First-principles data

Calculations on the (20-1) face of AgGa(SeO₄)₂ (C2/m) with DFT (r2SCAN) yield a surface energy of 0.47 J/m².
Calculations on the (110) surface of Yb3Sn5 (Cmcm) with DFT (r2SCAN) yield a surface energy of 0.74 J/m².
Calculations on the (10-1) face of Zr₃SnO₈ (P2) with DFT (r2SCAN) yield a surface energy of 2.02 J/m².
Calculations on the (100) face of SrCaZn (Pnma) with DFT (r2SCAN) yield a surface energy of 0.54 J/m².
With DFT (r2SCAN), we obtain for the (103) face of LaPdZnSi₂ (I-4m2) a surface energy of 1.20 J/m².
With DFT (r2SCAN), we obtain for the (10-1) face of Lu₂Mo₂C₃ (C2/m) a surface energy of 2.22 J/m².
With DFT (r2SCAN), we obtain for the (111) face of ordered Hf₀.₅Zr₀.₅Fe₂ (F-43m) a surface energy of 2.48 J/m².
With DFT (r2SCAN), we obtain for the (230) surface of Nd11Au4In9 (Cmmm) a surface energy of 0.99 J/m².
Calculations on the (001) face of LaBi₅O₉ (Cm) with r2SCAN+rVV10 (remark: perhaps lowered by a distortion) yield a surface energy of 0.44 J/m².
With DFT (r2SCAN), we obtain for the (111) face of K₂LiVO₄ (C2/m) a surface energy of 0.39 J/m².
Calculations on the (100) face of orthorhombic barium diiodide (Pnma) with r2SCAN+rVV10 yield a surface energy of 0.32 J/m².
With DFT (r2SCAN), we obtain for the (01-15) face of Ti₅Al₂CN₂ (R-3m) a surface energy of 2.02 J/m².
Calculations on the (100) surface of La2Pt4ZnSi3 (P-4m2) with DFT (r2SCAN) yield a surface energy of 1.28 J/m².
Calculations on the (10-11) surface of 3R-CaGe2 (R-3m) with r2SCAN+rVV10 yield a surface energy of 1.03 J/m².
Calculations on the (102) surface of chalcopyrite BeSiAs2 (I-42d) with DFT (r2SCAN) yield a surface energy of 1.05 J/m².
With DFT (r2SCAN), we obtain for the (101) face of ordered Cd₀.₂Zn₀.₈Se (I-4m2) a surface energy of 0.48 J/m².
With DFT (r2SCAN), we obtain for the (20-1) face of Pd₅Si (C2/m) a surface energy of 1.57 J/m².
With DFT (r2SCAN), we obtain for the (02-21) face of strontium orthogermanate (P-3m1) a surface energy of 0.82 J/m².
With r2SCAN+rVV10, we obtain for the (110) face of TiSn₄O₁₀ (P-42₁m) a surface energy of 1.35 J/m².
With DFT (r2SCAN), we obtain for the (001) face of Li₄Ca₃Ge₂N₆ (C2/m) a surface energy of 1.06 J/m².
Calculations on the (01-12) face of lead metagermanate (R-3) with DFT (r2SCAN) (remark: perhaps lowered by a distortion) yield a surface energy of 0.36 J/m².
With r2SCAN+rVV10, we obtain for the (010) surface of In2Te3 (Cc) a surface energy of 0.40 J/m².
Calculations on the (111) surface of Tm3InN (Pm-3m) with DFT (r2SCAN) yield a surface energy of 1.56 J/m².
With r2SCAN+rVV10, we obtain for the (021) face of CuCdGaS₃ (C222₁) a surface energy of 0.71 J/m².